isolated neutral Sc–Ru atom pair, lowest state found, impact parameter b = 0, vs. Ecm by scalar-relativistic LDA (remark: not checked against measurements) -> closest-approach distance at 1000 eV 0.581 angstrom, closest-approach distance at 3000 eV 0.3992 angstrom
isolated neutral Mg–Cl atom pair, lowest state found, impact parameter b = 0, vs. Ecm by scalar-relativistic LDA (remark: not checked against measurements) -> closest-approach distance at 1 eV 1.613 angstrom, closest-approach distance at 3 eV 1.543 angstrom, closest-approach distance at 10 eV 1.388 angstrom, closest-approach distance at 30 eV 1.160 angstrom, closest-approach distance at 100 eV 0.841 angstrom, closest-approach distance at 300 eV 0.607 angstrom